DFT results

formula; symmetry; functional; result; expt.
Np2ZnBa3O9; #164; r²SCAN; "energy above hull (E_hull) 37 meV/atom; crystal binding energy relative to isolated atoms 5.86 eV per atom; mass per unit volume 7.83 g/cm^3; ΔHf (incl. SOC) -3.092 eV per atom"; -
NiLiCl4; #2; HSE06; maximum magnitude of the atomic-sphere moment μ(Ni) 1.10 μB; -
CaTlPO4; #11; r2SCAN+rVV10; electron band mass 0.81 m_0; -
Ca3SrGe2; #26; r²SCAN; atomic volume 29.2 Å3/atom; -
BeMgTe2; #31; r2SCAN+rVV10; B0 47 GPa; -
BiLa2N; #129; r2SCAN+rVV10; "principal EFG component Vzz at the Bi site 0.87 ×10²¹ V/m²; EFG asymmetry parameter η at the Bi site 0.00; absolute value of eQV_zz/h at the bismuth nucleus 8.88 MHz; position of the highest-frequency peak in the bismuth NQR spectrum 1.48 MHz; principal EFG component Vzz at the N site -1.38 ×10²¹ V/m²; EFG asymmetry parameter η at the N site 0.00"; -
Sr2Hf3O8; C2/m; r²SCAN; "me* (DOS) 1.7 m_0; Nc at 300 K 5.5e+19 per cm³; CB1–CB2 separation 0.15 eV; effective mass of a hole (m*h) 3.1 m_0; mdh* 5.8 m_0; effective DOS Nv (T = 300 K) 3.5e+20 per cm³"; -
Ga2PdCa; #63; r²SCAN; B0 68 GPa; -
ScLa3; #139; r²SCAN; "mean Bader effective charge QB of La -0.03 e; mean Bader effective charge QB of Sc 0.09 e"; -
KAgZrTe3; P21/m; r2SCAN+rVV10; "energy above hull (E_hull) 0.0 meV/atom; crystal binding energy relative to isolated atoms 3.88 eV per atom; mass per unit volume 5.62 g/cm^3; ΔHf (incl. SOC) -0.941 eV per atom"; -
Zn4Si2O7(OH)2·H2O; Imm2; r²SCAN; "bandgap pressure coefficient αP 24.8 meV/GPa; theoretical volume deformation potential of the band gap aV -2.10 eV; theoretical logarithmic volume derivative of the minimum direct bandgap -2.02 eV; hydrostatic bulk modulus 84.4 GPa"; bulk modulus 74.2 GPa (hemimorphite, single crystal, 298 K, adiabatic, Hashin-Shtrikman average from single-crystal moduli, Brillouin spectroscopy)
Fe2Pr2O3Se2; #139; r²SCAN; "avg. Bader vol. (Pr) 18.2 Å^3; avg. Bader vol. (Fe) 10.7 Å^3; avg. Bader vol. (O) 13.0 Å^3; avg. Bader vol. (Se) 28.4 Å^3"; -